First-principles data

optB88-vdW//rev-vdW-DF2 run on CH3CH2OH(ads) → CH3CHOH(ads) + H(ads) on Mo(110) at a Br precoverage of 5.3 nm⁻², 1.12 nm² cell (remark: the same calculation in rev-vdW-DF2 missed its lab check on clean surfaces' barriers; the barrier may be too high, as the path starts above the reactants' lowest state; the layer rearranges into a higher form than its reference, and a lower one may exist) finished: TS energy shift, covered minus clean surface, gas-referenced = 0.36 eV